Calculated properties

Compound; Symmetry; Functional; Energy of mixing ΔE_mix (reference states: Na₂MgSe₂ and Na₂MgS₂, both in space group P4̄m2) [meV atom⁻¹]
Mg₂Na₄SSe₃; Fmm2, #42; PBEsol+D3(BJ); 0.603